PBE predicts that the (10-13) surface of CaAuSb (P63/mmc) has an E_surf of 0.52 J/m².
r²SCAN+rVV10 gives the (011) face of Zn2NI (Pnma) an E_surf of 0.64 J/m².
r²SCAN+rVV10 predicts that the (001) face of VNbCs2O6 (P2_1/m) has an E_surf of 0.32 J/m².
r2SCAN predicts that the (0001) face of W2ZrPbS6 (P6_3/m) has an E_surf of 0.29 J/m².
r2SCAN predicts that the (10-1) surface of LaRh3B2 (C2/m) has an E_surf of 1.43 J/m².
r2SCAN predicts that the (001) face of Pt6P (P4/mmm) has an E_surf of 1.15 J/m².
PBE predicts that the (112) face of ThSi2-type BaGe2 has an E_surf of 0.42 J/m².
r²SCAN+rVV10 predicts that the (10-10) face of PdRe (P-6m2) has an E_surf of 2.93 J/m².
PBE gives the (021) surface of KBa4Au5 (Cmcm) an E_surf of 0.35 J/m².
PBE predicts that the (100) face of Th3Si2 (P4/mbm) has an E_surf of 1.46 J/m².
PBE predicts that the (0001) face of AgPt7Mg (P312) has an E_surf of 1.10 J/m².
r2SCAN gives the (001) face of Sm2SrS2F4 (P-4m2) (alternative termination) an E_surf of 1.03 J/m².